Computed values

Calculations on a Zn atom (bonded to 4 O; 3.88 Å from the defect) (the lower in coupling of 2 such) at an O vacancy (charge 0; the missing O was bonded to 4 Zn; nearest metals Zn at 1.5 Å, Zn at 1.5 Å, Zn at 1.9 Å, Zn at 2.4 Å and Zn at 3.4 Å) in amorphous ternary oxide containing gallium and zinc in a mole ratio of 1 to 5 with HSE06 on r2SCAN geometries (remark: such values missed their lab check; a learned potential made the glass) yield a nuclear quadrupole coupling constant C_Q of ⁶⁷Zn of -13.6 MHz.